With DFT-HSE06, we obtain for a neutral v_Cl center in orthorhombic In₄ClI₃ (#65) (32-atom supercell) (remark: doubtful: the cell's symmetry or starting geometry may have kept it from a lower structure) a calculated largest gap near EF of 1.410 eV and a calculated ε(lowest unoccupied) − ε(highest occupied) of 0.000 eV.
With optPBE-vdW, we obtain for a (001) slab of Sc₅Bi₄Se (roughly 15 angstroms thick, using the ordered phase's crystallographic axes, outermost bismuth atoms replaced by arsenic) an electronic density of states near the Fermi level (within about 0.2 eV) of 0.363 states/eV per atom.
With DFT-PBEsol, we obtain for the (0001) face of rhombohedral Ta₂Mo₃ (#166) (9.3 Å slab) a surface energy per unit area of 3.74 J m-2.
With DFT-PBEsol, we obtain for Te substituting for Sb in Al6PAs4Sb (Pm) (1 in 4) (remark: doubtful) an energy of substitution of 0.00 eV.
Calculations on tetragonal LaPtGa₃ (#107) with HISS yield a calculated bandgap energy of 0.00 eV.
With DFT-r2SCAN, we obtain for monoclinic ZrGeSi₂O₈ (#6) an a of 4.385 Å, a cell parameter along the b axis of 2.871 Å, a unit-cell edge length c of 8.957 Å, a mass density of 5.125 g/cm³, a mean nearest-neighbour (NN) spacing of 1.835 Å and an average distance between Zr and its 6 nearest neighbours of 2.059 Å.
Calculations on orthorhombic Sc₄AsSeS₂ (#65) with rMS-RPBEl (remark: doubtful: it includes the strain energy of another functional's geometry) yield a mixing energy relative to Sc₄AsSe₃ and Sc₄AsS₃ in the Cmmm structure of 8.787 meV atom⁻¹.
Calculations on the (100) face of orthorhombic Hf₂Nb₂CN₂ (#44) (11.0 Å slab) with HSE03 yield an electronic density of states near the Fermi level (within about 0.2 eV) of 0.371 states/eV per atom.